First-principles data

Within HSE06 on r2SCAN geometries, an H atom (neighbours Ga at 1.71 Å (which has 4 O), Zn at 1.82 Å (4 O), Zn at 1.89 Å (4 O); nearest O at 2.52 and 2.56 Å) at an O vacancy holding one H (charge +1; as H on metal; the missing O was bonded to 1 In, 1 Ga and 2 Zn; nearest metals Zn at 1.7 Å, Zn at 1.8 Å, Ga at 2.1 Å, In at 3.0 Å and Zn at 3.2 Å) in melt-quenched amorphous InGaZnO<sub>4</sub> (quench rate 3 K/ps) (remark: such values missed their lab check, which had only other elements; a learned potential made the glass; includes a lasting rearrangement of the glass) is found to have a quadrupole coupling C_Q of ²H of 0.058 MHz and a field-gradient asymmetry η of 0.66.